Simulation summary

* monoclinic MoO$_2$(100) on top of PdCoO$_2$(0001): r2SCAN+rVV10 work of interfacial separation 2.96 J/m^2, shortest interfacial contact distance 1.98 Å, contact potential across the interface -0.188 eV
* In$_2$AsP(001) with a Sm overlayer: DFT-r2SCAN specific interfacial energy -3.53 J/m^2
* cubic LaAlO$_3$(110) on top of GaP(110): r2SCAN+rVV10 work of interfacial separation 1.62 J/m^2, shortest interfacial contact distance 1.96 Å, interface dipole -1.86 eV
* FePt(101) on top of Sr$_3$P$_2$O$_8$(0001): r2SCAN+rVV10 shortest interfacial contact distance 2.37 Å, interface dipole 3.68 eV
* R-3m NaN3(01-12) on Ibam Ba2ZnSb2(110): r2SCAN+rVV10 with HSE06 band edges ΔE$_v$ (NaN$_3$ relative to Ba$_2$ZnSb$_2$) -3.82 eV, ΔE$_c$ (NaN$_3$ relative to Ba$_2$ZnSb$_2$) 0.800 eV
* Cmcm TiSi2(010) on I4/mmm Ca4Bi2O(001): r2SCAN+rVV10 shortest interfacial contact distance 2.91 Å, interface dipole 0.826 eV
* Sb$_2$Se$_3$(100) on top of LaCuOSe(102): r2SCAN+rVV10 work of interfacial separation 0.541 J/m^2, shortest interfacial contact distance 2.82 Å, interface dipole 0.201 eV
* HfN(100)/NbRuSb(100) stack: r2SCAN+rVV10 with HSE06 band edges (remark: this method failed a lab check: a barrier's change between two metals on one substrate) φ$_{Bn}$ 0.324 eV, φ$_{Bp}$ 0.670 eV
* I4/mmm Hf3Te2(001) on P-3m1 La2O2S(0001): r2SCAN+rVV10 (remark: this method failed a lab check: work of separation) work of interfacial separation 0.430 J/m^2
* NdTe(100) on top of TiN(100): r2SCAN+rVV10 work of interfacial separation 0.805 J/m^2, shortest interfacial contact distance 2.52 Å, contact potential across the interface 0.270 eV
* SrZrO3/BaTiO3 on SrZrO3(001): a dielectric-dependent hybrid+SOC ΔE$_v$ (SrZrO$_3$ relative to BaTiO$_3$) -0.964 eV, computed bandgap of SrZrO$_3$ 5.93 eV, computed bandgap of BaTiO$_3$ 3.01 eV
* PtTe$_2$/HfNI van der Waals heterostructure: r2SCAN+rVV10 with HSE06 band edges ΔE$_c$ (PtTe$_2$ relative to HfNI) 0.00862 eV
* CuScO$_2$(11$\bar{2}$0)/Bi$_2$OS$_2$(001) junction: r2SCAN+rVV10 with HSE06 band edges ΔE$_v$ (CuScO$_2$ relative to Bi$_2$OS$_2$) -0.219 eV, ΔE$_c$ (CuScO$_2$ relative to Bi$_2$OS$_2$) 2.49 eV
* Cs$_2$P$_3$(111) on top of NaTlO$_2$(10$\bar{1}$1): r2SCAN+rVV10 work of interfacial separation 0.569 J/m^2, shortest interfacial contact distance 2.73 Å, interface dipole -1.10 eV
* F-43m BAs(110) on P4mm BaTiO3(100), fit 3: r2SCAN+rVV10 work of interfacial separation 0.447 J/m^2, shortest interfacial contact distance 2.83 Å, interface dipole -0.306 eV
* CuAu(101)/rock salt-type NbN(110) interface: r2SCAN+rVV10 interfacial distance 2.00 Å